First-principles data

| formula | symmetry | theory | volume [Å³/atom] |
|---|---|---|---|
| Mo2In3Sb | Fmm2 | HISS | 21.0 |
| WNi2 | P6/mmm | rMS-RPBEl | 12.1 |
| Hg6S3Se2Te | P3m1 | HISS | 28.0 |
| NbWS2Te2 | P-6m2 | r2SCAN+rVV10 | 22.3 |